PBEsol on HSE06 geometries run on diamond cubic Si, interstitial lithium next to a monovacancy, charge +1, spin 1, about C3v symmetry, nucleus: Si with 4 Si at 2.35 to 2.39 Å, 6.68 Å from the atom with the most spin, mean of 3 alike finished: site spin magnetisation (Voronoi-cell integration) = -0.002 electrons
r2SCAN meta-GGA run on 4H-SiC in P6₃mc, interstitial nitrogen next to sulfur at the carbon position, on the hexagonal site of C, net spin 0 μB at charge +1 and 1 μB at charge 0, in a metastable form at charge 0 (remark: one charge is never the lowest (negative U); this method missed its lab check) finished: transition level ε(+/0) measured from the VBM = 2.44 eV, transition level ε(+/0) measured down from the CBM = 0.17 eV
HSE06 hybrid DFT run on sapphire (Al₂O₃), vacancy on the oxygen sublattice next to zinc at the aluminum position, charge 0, spin 1/2, about C1 symmetry, nucleus: Al with 5 O at 1.79 to 1.98 Å, 2.79 Å from the atom with the most spin (remark: the isotropic part lacks core polarization) finished: principal ²⁷Al hyperfine coupling of smallest magnitude = 17.7 MHz, aluminum-27 A-tensor principal value ranked second by magnitude = 17.8 MHz, aluminum-27 A-tensor principal value with the largest magnitude = 32.7 MHz
HSE06 + transition-state theory with a kT/h prefactor run on an O vacancy near the interface of SiO2 on Si0.5Ge0.5(001) strained to Si, 5.7 Å into the amorphous SiO2 from interface 1, total charge +1, reaction: Si-H-Si → Si-Si + H on a nearby anion (remark: one path at one site in one model; not checked against measurements) finished: log10 of the forward rate constant (s⁻¹) from the ZPE-corrected barrier at 125 °C = -17.5, log10 of the forward rate constant (s⁻¹) from the ZPE-corrected barrier at 400 °C = -4.8